{"formula": "tetragonal NiCu", "sg": "I41/amd", "xc": "DFT-PBEsol", "phonon-limited in-plane resistivity ρab at 300 K [micro-ohm cm]": 4.973, "e-ph resistivity at 300 K (I ∥ c) [micro-ohm cm]": 7.246, "total EPC strength λ": 0.077, "electron mean free path at 300 K [nm]": 24.42}